{"compound": "YCuW₂O₈", "space_group": "No. 2", "method": "GW (G0W0@r²SCAN)", "quasiparticle renormalization factor Z at the VBM": 0.64, "spectral weight of the quasiparticle peak at the CBM": 0.76}
{"compound": "AgCuZnSiTe₄", "space_group": "No. 82", "method": "GW (G0W0@r²SCAN)", "quasiparticle renormalization factor Z at the VBM": 0.73, "spectral weight of the quasiparticle peak at the CBM": 0.75}
{"compound": "Cu₂CdSnSe₂S₂", "space_group": "No. 5", "method": "GW (G0W0@HSE06)", "quasiparticle renormalization factor Z at the VBM": 0.73, "spectral weight of the quasiparticle peak at the CBM": 0.78}
{"compound": "HgCd₇Te₈", "space_group": "No. 216", "method": "GW (G0W0@r²SCAN)", "quasiparticle renormalization factor Z at the VBM": 0.76, "spectral weight of the quasiparticle peak at the CBM": 0.78, "bandgap calculated with spin–orbit coupling (SOC) [eV]": 1.19}
{"compound": "AgCu2SbS4", "space_group": "I-42m", "method": "GW (G0W0@HSE06)", "quasiparticle renormalization factor Z at the VBM": 0.73, "spectral weight of the quasiparticle peak at the CBM": 0.77}
{"compound": "SrYCuSe₂S", "space_group": "No. 63", "method": "GW (G0W0@r²SCAN)", "quasiparticle renormalization factor Z at the VBM": 0.73, "spectral weight of the quasiparticle peak at the CBM": 0.79}
{"compound": "A-La₂O₃", "method": "GW (G0W0@r²SCAN)", "quasiparticle renormalization factor Z at the VBM": 0.76, "spectral weight of the quasiparticle peak at the CBM": 0.82}
{"compound": "Ga₇AlO₁₂", "space_group": "No. 2", "method": "GW (G0W0@r²SCAN)", "quasiparticle renormalization factor Z at the VBM": 0.79, "spectral weight of the quasiparticle peak at the CBM": 0.85, "bandgap calculated with spin–orbit coupling (SOC) [eV]": 5.17}
{"compound": "Hf₃Pd₄Sb₄", "space_group": "No. 121", "method": "GW (G0W0@r²SCAN)", "quasiparticle renormalization factor Z at the VBM": 0.77, "spectral weight of the quasiparticle peak at the CBM": 0.77}